First-principles data

At the DD-PBE0 on HSE06 geometries level, Ge on Al's site next to a vacancy of Al in wurtzite AlN in P63mc (charge -1, spin 1/2, about Cs symmetry, nucleus: N with 4 Al at 1.88 to 1.93 Å, 2.86 Å from the atom with the most spin, mean of 2 alike) shows an a_iso(¹⁴N) of 4.22 MHz, a dipolar hyperfine coupling T of ¹⁴N (A∥ = A_iso + 2T) of 2.14 MHz, a C_Q(¹⁴N) of 0.13 MHz and a spin-up minus spin-down electron count in the atom's Voronoi cell of 0.037 electrons.
According to PBEsol on HSE06 geometries, Ge on Ga's site next to Li on Ga's site in wurtzite GaN in P63mc (charge +1, spin 1, about C1 symmetry, nucleus: N with 3 Ga at 1.94 to 1.95 Å and 1 Li at 2.33 Å, with the most spin) has an a_iso(¹⁴N) of 7.58 MHz, a dipolar hyperfine coupling T of ¹⁴N (A∥ = A_iso + 2T) of 10.7 MHz, a C_Q(¹⁴N) of 1.58 MHz and a spin-up minus spin-down electron count in the atom's Voronoi cell of 0.495 electrons.
At the DD-PBE0 on HSE06 geometries level, magnesium replacing boron neighboring a vacant boron site in cubic BN in F-43m (charge -1, spin 1/2, about C1 symmetry, nucleus: N with 3 B at 1.48 to 1.51 Å, 2.8 Å from the atom with the most spin) (remark: the ground state is unsure) shows an a_iso(¹⁴N) of 23.1 MHz, a dipolar hyperfine coupling T of ¹⁴N (A∥ = A_iso + 2T) of 10.5 MHz, a C_Q(¹⁴N) of -1.59 MHz and a spin-up minus spin-down electron count in the atom's Voronoi cell of 0.190 electrons.